Simulation summary

ruthenium aluminide (110)–ML α-In2Se3 (octahedral indium down) interface / r²SCAN+rVV10 (remark: the sheet didn't stay whole) / unrelaxed work of separation: 2.94 J/m² / spacing: 2.05 Å / work function of the contact: 4.83 eV / change of vacuum level on adding the sheet: -0.683 eV
monolayer PtSe2 on Cu(111) / r²SCAN+rVV10 / unrelaxed work of separation: 1.21 J/m² / spacing: 2.31 Å / work function of the contact: 5.07 eV / change of vacuum level on adding the sheet: -0.211 eV
molybdenum disilicide (110)–ML hafnium diselenide interface / r²SCAN+rVV10 / unrelaxed work of separation: 0.722 J/m² / spacing: 2.86 Å / work function of the contact: 4.14 eV / change of vacuum level on adding the sheet: 0.706 eV
hafnium nitride (100)–ML zirconium diselenide interface / r²SCAN+rVV10 / unrelaxed work of separation: 1.89 J/m² / spacing: 2.72 Å / work function of the contact: 2.29 eV / change of vacuum level on adding the sheet: 2.66 eV